Calculated properties

rev-vdW-DF2 run on reaction Ir(EtCp)(chd)* → Ir(cyclo[CH2CHCHCHCHCH])(EtCp)* + H* on Ir(100), chd: 1,3-cyclohexadiene (remark: this method puts whole depositions too far uphill; an adsorbed state has a lower form, perhaps behind a barrier; an adsorbate's ring lies on the surface, and has nearly left its metal) finished: ΔE_rxn (species adsorbed separately) = -3.96 eV
r2SCAN+rVV10//rev-vdW-DF2 run on the reaction AlF2* → AlF* + F* on Rh(100) (remark: this method puts whole depositions too far uphill) finished: ΔE_rxn (species adsorbed separately) = 0.41 eV